Computed values

[PET-MAD-S 1.6 (machine-learned potential)] orthorhombic SrCaPt2Al in Imm2: formation energy = -1.00 eV atom⁻¹
[PET-MAD-S 1.6 (machine-learned potential)] HfZrGe2O8 in I-4m2 (remark: without LO-TO splitting): top zone-centre optical mode = 912 cm-1
[MACE-MPA-0 (machine-learned potential)] monoclinic Ga2BAlN3As in Pm: cell volume per atom = 12.4 Å³/atom
[DFT (PBEsol)] tetragonal LaZr2Ni in P4/mmm: cell volume per atom = 21.0 Å³/atom
[DFT-LDA] trigonal CoNiCuAl3 in P3m1, +1.6% biaxial (11-20) strain at constant perpendicular cell length: average DOS within approximately ±0.2 eV of the Fermi level = 0.418 states/eV per atom
[optB86b-vdW] trigonal MoVS2Se2 in P3m1, at 1 GPa: cell volume per atom = 18.4 Å³/atom
[GAM] tetragonal MoCo2B2 in I4/mmm, lattice parameters set to NbCo2B2 values: average DOS within approximately ±0.2 eV of the Fermi level = 0.735 states/eV per atom
[PET-MAD-S 1.6 (machine-learned potential)] orthorhombic GaAl4P5 in Imm2: Debye temperature from elastic constants = 509.6 K
[hybrid DFT (HSE06)] rhombohedral Ba4CaTe5 in R-3m (remark: without LO-TO splitting): top zone-centre optical mode = 185 cm-1
[DFT (PBEsol)] tetragonal SnGe7 in I-42m: average DOS within approximately ±0.2 eV of the Fermi level = 0.033 states/eV per atom
[hybrid DFT (HSE06)] hexagonal YIr in P63/mmc (remark: doubtful: it relaxed to a cell whose proportions differ from the given one's by over 8%): formation energy = -0.81 eV atom⁻¹; vs experimental value: YIr (phase not stated): formation enthalpy -0.683 eV/atom (298 K, high temperature calorimetry)
[DFT (r2SCAN)] Ni3In2Se2 shandite, (11-20) biaxial strain, ε = -1.5%: average DOS within approximately ±0.2 eV of the Fermi level = 0.492 states/eV per atom, elastic strain energy = 3.341 meV atom⁻¹, mean biaxial stress (tension positive) = -2.138 GPa
[DFT (PBEsol)] tetragonal CsLiS in P4/nmm: formation energy = -1.23 eV atom⁻¹
[HLE17] monoclinic B3PAsSb in Cm: electron band mass = 0.33 m0
[DFT (PBEsol)] tetragonal La2PdGa in P4/mmm: average DOS within approximately ±0.2 eV of the Fermi level = 0.659 states/eV per atom, average Fermi velocity = 3.694 10⁵ m/s, G_Hill = 18.63 GPa, VRH Young's modulus = 51.17 GPa, second-order elastic constant C11 = 93.49 GPa, second-order elastic constant C12 = 48.88 GPa
[DFT (PBEsol)] Pt6InGe in I-42m: density = 18.17 g/cm^3, mean nearest-neighbour distance = 2.624 Å, a-axis lattice constant = 5.578 Å, cell length c = 7.976 Å, ⟨d_NN⟩ (In site, 12-fold coordination) = 2.807 Å
[HSE12] cubic Ni6BSn2 in Fm-3m: cell volume per atom = 11.8 Å³/atom
[PET-MAD-S 1.6 (machine-learned potential)] rhombohedral Ta2W4Mo in R-3m, +1.6% [0001] uniaxial strain, lateral dimensions fixed: elastic strain energy = 4.241 meV atom⁻¹, uniaxial stress (+ tensile, − compressive) = 5.050 GPa
[DFT (r2SCAN)] hexagonal Sc2GeTe in P63/mmc, under uniaxial strain of +2.4% in the [11-20] direction: average transverse strain = -0.620 %
[r²SCAN+rVV10] PbO in Pnma, at 2 GPa: a-axis lattice constant = 11.73 Å, lattice constant b = 3.459 Å, cell length c = 3.483 Å, density = 10.49 g/cm^3, mean nearest-neighbour distance = 2.216 Å, minimum first-shell distance around O = 2.216 Å; vs experimental value: PbO (phase not stated) at ambient pressure: density 9.53 g/cm³
[rVV10] LuHBrI in P63mc: calculated band gap E_g = 3.03 eV
[DFT (r2SCAN)] Cu2ZnSnSe4 in I-42m, +2% biaxial strain in the (110) plane: elastic strain energy = 6.581 meV atom⁻¹, mean biaxial stress (tension positive) = 2.253 GPa
[PET-OMat-S (machine-learned potential)] TiCoCuAl in Pmmm: wavenumber of the lowest-lying optical phonon at the Brillouin zone centre (negative if imaginary) = 94.56 cm-1
[DFT (PBEsol)] cubic La6LuScO2 in Fm-3m, (001) biaxial strain, ε = -1%: wavenumber of the lowest-lying optical phonon at the Brillouin zone centre (negative if imaginary) = 47.38 cm-1
[HSE12] cubic YOH in F-43m: calculated band gap E_g = 5.41 eV; vs experimental value: YOH (fcc): optical gap 3.6 eV (film, direct allowed transitions, approximate value)
[DFT (PBEsol)] Gd2Si2O7 in C2/m, at 10 GPa: highest spin moment of any atom = 6.841 μ_B
[r²SCAN+D3(BJ)] montroydite (mercuric oxide): wavenumber of the lowest-lying optical phonon at the Brillouin zone centre (negative if imaginary) = 36.28 cm-1
[DD-r²SCANH] triclinic RbLi2BiBrCl5 in P1: calculated band gap E_g = 6.28 eV
[hybrid DFT (HSE06)] monoclinic KNaYScTe4 in P2/m: calculated band gap E_g = 1.70 eV
[DFT (PBEsol)] rhombohedral Cu2InSnSb2 in R3m (remark: without LO-TO splitting): top zone-centre optical mode = 163 cm-1
[MACE-MPA-0 (machine-learned potential)] LaNb2Ir2 in Fmmm: highest zone-center phonon frequency of the computed cell = 231.5 cm-1
[Stillinger-Weber (force field)] rhombohedral Cd4Zn3S6Se in R3m, (0001) biaxial strain, ε = -1%: wavenumber of the lowest-lying optical phonon at the Brillouin zone centre (negative if imaginary) = 34.81 cm-1